Ni₅Ge (C2/m), (001) facet, Ni-terminated, with Ni, Ni, Ni and Ni beneath by r²SCAN => E_vac − EF 4.32 eV
6H-BaRuO₃, (101̄1) facet, BaO-terminated, with Ru beneath by r²SCAN => E_vac − EF 2.65 eV